non-crystalline HfO2 with an areal fluorine density of 6.7 atoms nm⁻², reaction [C4H9S]* + MoO2Cl2 → Cl* + [C4H9S]MoO2Cl at a full inhibitor layer of butanethiol (bound by BuSH + F* → C4H9S* + HF; 4.2 per nm²), 1.19 nm² of surface per supercell by r²SCAN+rVV10 (remark: an unconfirmed saddle; one patch of a glass that a learned potential made; the slab has a lower form) → Bader charge on the reacting Hf atom in the transition state 2.56 e, Bader charge on the reacting S atom in the transition state -0.64 e, Bader charge on the reacting Mo atom in the transition state 2.40 e, Bader charge on the reacting Cl atom in the transition state -0.67 e
clean Cu(111) surface, reaction HfCl4 → HfCl3* + Cl* at a full inhibitor layer of 1,3-diisopropylimidazol-2-ylidene (bound by IiPr → IiPr*; 1.3 per nm²), 1.48 nm² of surface per supercell by r²SCAN+rVV10 → Bader charge on the reacting Hf atom in the transition state 2.17 e, Bader charge on the reacting Cl atom in the transition state -0.62 e